First-principles data

intermediate in the aqueous oxidation of the Ga-As bond of GaCl$_2$(H$_2$O)-AsH$_2$ (a cluster model of GaAs) by H$_2$O$_2$, 3 further explicit waters, etchant at 1 mol/L, multistep oxidation; at this point: with the bond whole and no new group other than water on the metal after the oxidant has split
functional: ωB97M-V/SMD//B3LYP-D4
WBI of the Ga–As bond to the leaving group: 0.47
leaving-arsenic IAO charge: 0.76 e